DFT results

Q: What does r2SCAN give for MgIrIn [Pmmm]?
A: The principal EFG component V_zz at the Mg site is 3.76 ×10²¹ V/m², the asymmetry parameter η of the Mg EFG tensor is 0.67, the magnitude of C_Q(Mg) is 18.1 MHz, the highest ν_NQR(Mg) is 5.07 MHz, the principal EFG component V_zz at the In site is 31.0 ×10²¹ V/m² and the asymmetry parameter η of the In EFG tensor is 0.75.

Q: What does r2SCAN+U give for Ba4Cu3TiO9 [Pm-3n]?
A: The principal EFG component V_zz at the Ba site is -14.4 ×10²¹ V/m², the asymmetry parameter η of the Ba EFG tensor is 0.00, the magnitude of C_Q(Ba) is 82.1 MHz, the highest ν_NQR(Ba) is 41.0 MHz, the principal EFG component V_zz at the Cu site is -2.96 ×10²¹ V/m² and the asymmetry parameter η of the Cu EFG tensor is 0.10.

Q: What does r2SCAN give for Mn₄FeCo₃ [Immm]?
A: The principal EFG component V_zz at the Fe site is 0.54 ×10²¹ V/m² and the asymmetry parameter η of the Fe EFG tensor is 0.21.

Task: estimate the r2SCAN result for ZrTiO₄ [P2/c].
Answer: principal EFG component V_zz at the Zr site -7.06 ×10²¹ V/m², asymmetry parameter η of the Zr EFG tensor 0.43, magnitude of C_Q(Zr) 30.0 MHz, highest ν_NQR(Zr) 8.72 MHz, principal EFG component V_zz at the Ti site -6.05 ×10²¹ V/m² and asymmetry parameter η of the Ti EFG tensor 0.28

Task: estimate the r2SCAN result for Mg2Rh3O8 [C2/m].
Answer: principal EFG component V_zz at the Mg site 1.02 ×10²¹ V/m², asymmetry parameter η of the Mg EFG tensor 0.74, magnitude of C_Q(Mg) 4.91 MHz and highest ν_NQR(Mg) 1.36 MHz

Q: What does r2SCAN give for SrPdAu [Imma]?
A: The principal EFG component V_zz at the Sr site is 0.33 ×10²¹ V/m², the asymmetry parameter η of the Sr EFG tensor is 0.09, the magnitude of C_Q(Sr) is 2.42 MHz, the highest ν_NQR(Sr) is 0.404 MHz, the principal EFG component V_zz at the Pd site is -11.0 ×10²¹ V/m² and the asymmetry parameter η of the Pd EFG tensor is 0.09.

Task: estimate the r2SCAN result for Fe₆BC [Pmc2₁].
Answer: principal EFG component V_zz at the B site 0.40 ×10²¹ V/m², asymmetry parameter η of the B EFG tensor 0.90, magnitude of C_Q(B) 0.395 MHz, highest ν_NQR(B) 0.223 MHz, principal EFG component V_zz at the C site -0.80 ×10²¹ V/m² and asymmetry parameter η of the C EFG tensor 0.57

Task: estimate the r2SCAN result for Ba₂AgIn [P2₁/m].
Answer: principal EFG component V_zz at the Ag site -17.1 ×10²¹ V/m², asymmetry parameter η of the Ag EFG tensor 0.17, principal EFG component V_zz at the In site 5.79 ×10²¹ V/m², asymmetry parameter η of the In EFG tensor 0.09, magnitude of C_Q(In) 108 MHz and highest ν_NQR(In) 18.0 MHz

Q: What does r2SCAN give for BaSrRh₄Sn₂ [P6̄m2]?
A: The principal EFG component V_zz at the Ba site is -18.5 ×10²¹ V/m², the asymmetry parameter η of the Ba EFG tensor is 0.00, the magnitude of C_Q(Ba) is 105 MHz, the highest ν_NQR(Ba) is 52.7 MHz, the principal EFG component V_zz at the Sr site is -9.69 ×10²¹ V/m² and the asymmetry parameter η of the Sr EFG tensor is 0.00.

Q: What does r2SCAN+U give for CsFeBP₃O₁₁ [Pnma]?
A: The principal EFG component V_zz at the Cs site is -5.64 ×10²¹ V/m², the asymmetry parameter η of the Cs EFG tensor is 0.94, the magnitude of C_Q(Cs) is 0.468 MHz, the highest ν_NQR(Cs) is 0.091 MHz, the principal EFG component V_zz at the Fe site is 2.35 ×10²¹ V/m² and the asymmetry parameter η of the Fe EFG tensor is 0.23.

Task: estimate the r2SCAN result for Ti2Rh2In3 [R-3m].
Answer: principal EFG component V_zz at the Ti site 3.75 ×10²¹ V/m², asymmetry parameter η of the Ti EFG tensor 0.00, magnitude of C_Q(Ti) 22.4 MHz, highest ν_NQR(Ti) 4.80 MHz, principal EFG component V_zz at the Rh site -0.52 ×10²¹ V/m² and asymmetry parameter η of the Rh EFG tensor 0.00

Task: estimate the r2SCAN+rVV10 result for C₁₃H₁₅BrO₃ [P2₁].
Answer: principal EFG component V_zz at the Br site 74.2 ×10²¹ V/m², asymmetry parameter η of the Br EFG tensor 0.09, magnitude of C_Q(Br) 554 MHz and highest ν_NQR(Br) 277 MHz